harmonic transition-state theory on r²SCAN+rVV10//rev-vdW-DF2 run on reaction Ru(chd)(CO)3* + O* → Ru(cyclo[CH2CHCHCHCHCH])(CO)3* + OH* on Ru(0001), chd: 1,3-cyclohexadiene (remark: the same calculation in rev-vdW-DF2 missed its lab check on barriers) finished: base-10 logarithm of the per-site forward rate constant in s⁻¹ at 200 °C and unit coverages = -5.2, base-10 logarithm of the per-site forward rate constant in s⁻¹ at 300 °C and unit coverages = -2.1, base-10 logarithm of the per-site forward rate constant in s⁻¹ at 400 °C and unit coverages = 0.2, lg(k_rev/s⁻¹) at 300 °C, site-normalised, unit coverages = -0.9
r²SCAN run on low-density a-InGaZnO4 (ρ = 5.53 g/cm³), O atom (neighbours In at 2.03 Å (which has 4 O), In at 2.07 Å (5 O), In at 2.18 Å (6 O); 3.32 Å from the defect) at an O vacancy (charge +1; the missing O was bonded to 2 In and 2 Zn; nearest metals In at 1.9 Å, In at 2.2 Å, Zn at 2.4 Å, Zn at 3.1 Å and Zn at 3.6 Å) (remark: a learned potential made the glass; this form is never the stable one in HSE06) finished: s-orbital spin population in the atom's PAW sphere = 0.002 electrons, np↑ − np↓ within the atomic PAW sphere = 0.046 electrons